When Cu2MgGeTe4 [I-4] is calculated with HSE06 with spin-orbit coupling, the computed Eg is 0.44 eV.
When DyMgNi4 [F-43m] is calculated with r2SCAN (remark: 4f moments left out; the magnetic order is undecided), the maximum magnetic moment on an individual atom is 0.08 μ_B, the magnetization is 0.03 T, the abs(P(EF)) is 10 % and the energy of the lowest non-ferromagnetic order relative to the ferromagnetic state is 0.0 meV per magnetic atom.
When BaThNb4Si4C2 [P4/mmm] is calculated with r2SCAN, the total magnetic moment per atom is 0.00 Bohr magnetons per atom.
When CdSiTe3 [I-42d] is calculated with G0W0 with spin-orbit coupling, the computed Eg is 2.13 eV.
When CdZnS2 [R32] is calculated with HSE06, the computed Eg is 2.65 eV.
When a (100)-oriented surface of Mn2O3 [Pbcn] is calculated with r2SCAN, the vacuum work function is 5.53 eV.
We ran band alignment in G0W0 (on r2SCAN's bands) on a (001)-oriented surface of RbClO4 [I41/amd] and found that its G0W0 ionization potential of the most stable surface is 9.63 eV and its one-shot GW electron affinity at the most stable facet is -0.25 eV.
When a neutral N vacancy in Mn4VN5 [P4/nmm] (N-rich) is calculated with r2SCAN, the E_form is 0.63 eV.
We ran HSE06, as a correction to r2SCAN+rVV10 on a (0001)-oriented surface of Tl2YSb4O12Cl [R-3] (against: water) and found that its ionization energy (HSE06) is 6.49 eV and its E_vac − EC (HSE06) is 4.25 eV.
We ran r2SCAN on ReGaSi [Fdd2] and found that its bulk elastic modulus is 225 GPa.
When a (410)-oriented surface of LaSn [Pnma] is calculated with r2SCAN (remark: on (410), next to La and Sn), the N2 dissociation barrier relative to the adsorbed molecule at the r2SCAN level is 0.67 eV.
We ran r2SCAN on a (032)-oriented surface of Ba7Sr6Cd(O2)14 [P-1] and found that its γ_surf is 0.36 J/m2.
We ran r2SCAN on a (001)-oriented surface of HfZr2TiSi6Se2 [P4mm] and found that its γ_surf is 0.28 J/m2.
When a dilute Cu solute in Ti7C6 [R-3m] is calculated with r2SCAN, the Cu-induced volume change per dopant atom is -3.0 Å^3.
We ran r2SCAN+rVV10 on BaY2Hf4S12 [C2/m] and found that its computed Eg is 2.06 eV.
When Nb5C4 [I4/m] is calculated with r2SCAN, the total magnetic moment per atom is 0.00 Bohr magnetons per atom.